Simulation summary

formula; system; functional; remark; result
freestanding ZrO2 membrane with (011) faces and 8 cation layers, derived from the polar oIII polymorph (Pca2_1); unpassivated film, in-plane lattice biaxially strained by -1.5%, c is the polar axis, surface names follow its pre-relaxation polarization; r2SCAN+rVV10; "not checked against measurements; the film left that phase as it relaxed, and what it became depends on the search"; "mean bond length of O bound to 3 cations (at the polarization's negative face) 2.14 Å; mean Bader charge of O bound to 3 cations (at the polarization's negative face) -1.32 e"
a free-standing (0001) film of 3 cation layers cut from wurtzite (P63mc) ZnO; 2×2 cell, with 1 × (O²⁻ added on the positive face and O²⁻ taken off on the negative face) per 36 Å² cell; r2SCAN+rVV10; not checked against measurements; "mean bond length of O bound to 3 cations (at the polarization's negative face) 1.88 Å; mean Bader charge of O bound to 3 cations (at the polarization's negative face) -1.20 e"
freestanding HfO2 membrane with (101) faces and 8 cation layers, derived from the polar oIII polymorph (Pca2_1); polar axis along c, 4 H2O adsorbed on each surface per 36 Å² cell; r2SCAN+rVV10; "not checked against measurements; it may have no barrier to the lower form; only metastable"; "mean bond length of O bound to 3 cations (at the polarization's negative face) 2.09 Å; mean Bader charge of O bound to 3 cations (at the polarization's negative face) -1.31 e; mean bond length of OH bound to 1 cation (at the polarization's negative face) 2.08 Å; mean Bader charge of OH bound to 1 cation (at the polarization's negative face) -0.67 e; mean bond length of OH bound to 2 cations (at the polarization's negative face) 2.14 Å; mean Bader charge of OH bound to 2 cations (at the polarization's negative face) -0.68 e"
a free-standing (101) film of 6 cation layers cut from tetragonal (P42/nmc) Hf0.5Zr0.5O2; indexed on a 3.6 × 3.6 × 5.2 Å cell, Hf and Zr in alternate planes, with 2 H2O taken up on each face per 45 Å² cell; r2SCAN+rVV10; "not checked against measurements; sensitive to the arrangement of H"; "mean bond length of O bound to 3 cations (at the face with the lower vacuum level) 2.14 Å; mean Bader charge of O bound to 3 cations (at the face with the lower vacuum level) -1.32 e; mean bond length of O bound to 4 cations (at the face with the lower vacuum level) 2.25 Å; mean Bader charge of O bound to 4 cations (at the face with the lower vacuum level) -1.35 e; mean bond length of OH bound to 1 cation (at the face with the lower vacuum level) 2.00 Å; mean Bader charge of OH bound to 1 cation (at the face with the lower vacuum level) -0.65 e"